r2SCAN shifted to the HSE06 gap predicts that Ag2RuF6 (P4/mnc) has a static refractive index n(0) of 1.73, an ε∞ of 3.00, a real refractive index (589 nm) of 1.79, an optical birefringence (λ → ∞) of 0.037, a 589 nm birefringence of 0.035 and a direct absorption edge (α = 1 μm⁻¹) of 3.14 eV.